| compound | symmetry | theory | energy of formation [eV per atom] |
|---|---|---|---|
| ZrRhAl | #189 | HSE06 | -1.0 |